First-principles data

Task: estimate the revM06 result for AlInN2 (P-4m2) (remark: doubtful: it includes the strain energy of another functional's geometry).
Answer: energy of mixing from AlN and InN in the F-43m structure 66.11 meV/atom

Q: What does SCAN+rVV10 give for AlIn3N4 (P-43m)?
A: The energy of mixing from AlN and InN in the F-43m structure is 36.03 meV/atom.